Crystal, Case, Theory, Remark, "Substrate-clamped piezoelectric response d33,f along c [pm/V]"
"Al/W co-substituted Pca2₁ HfO2 (Al on 6.25% of cation sites, W on 3.12% of cation sites)", "cell and ions relaxed to zero stress, single Hf29Al2WO64 SQS cell, single-domain state, 1 along the long axis, 3 along P measured from the fluorite phase", HSE06, not checked against measurements, -5.45